Simulation summary

Nb9 Ta2 (space group C2/m), neutral Nb vacancy (site 4 of 5), 33-atom supercell, Nb-rich conditions by PBEsol => E_form 3.00 eV
Mn4FeNi5 (space group C2/m) by PBEsol => lowest zone-centre optic mode frequency (negative when imaginary) 89.23 cm^-1